| crystal | symmetry | case | theory | remark | formation enthalpy [eV/atom] |
|---|---|---|---|---|---|
| AlScBi$_2$O$_6$ | P4/mmm, #123 | - | PBE | - | -2.01 |
| MoBaSb$_2$ | I4/mmm, #139 | - | SevenNet-l3i5 (machine-learned potential) | - | -0.36 |
| AgLi$_5$Cl$_6$ | C2/m, #12 | - | PBE+D3 | doubtful: it includes the strain energy of another functional's geometry | -1.69 |
| NiLa$_2$SiS$_6$ | P4/mmm, #123 | - | r2SCAN | - | -1.32 |
| Al$_9$Co$_3$Sc | R32, #155 | - | PBE | - | -0.44 |
| LiMoTa$_2$ | Fm$\bar{3}$m, #225 | - | PBE | - | 0.21 |
| ZrHfSr$_2$O$_6$ | I4/m, #87 | - | PBEsol | doubtful: it includes the strain energy of another functional's geometry | -3.39 |
| TaBiSn$_2$O$_6$ | Pmm2, #25 | - | MACE-MPA-0 (machine-learned potential) | doubtful: it includes the strain energy of another functional's geometry | -1.84 |
| SnZnTi$_4$N$_2$ | P$\bar{6}$m2, #187 | - | MS2 | doubtful: it includes the strain energy of another functional's geometry | -1.09 |
| GaCsBrF$_2$ | Imm2, #44 | - | PET-MAD-S 1.6 (machine-learned potential) | - | -2.28 |
| SbAlP$_2$ | R3m, #160 | - | PBE+D3 | - | -0.08 |
| PtCd2Zn | P4/mmm | - | optB88-vdW | - | -0.12 |
| CsCl-type RhIn | Pm-3m | - | PBE | - | -0.39 |
| ordered Cd$_{0.5}$Mg$_{0.5}$S | Cm, #8 | - | PBE | doubtful: it includes the strain energy of another functional's geometry | -1.04 |
| SnTaSe$_2$S$_2$ | - | two-dimensional structure | PBEsol | - | -0.61 |
| WZrN$_2$ | P$\bar{6}$m2, #187 | - | revPBE | doubtful: it includes the strain energy of another functional's geometry | -0.62 |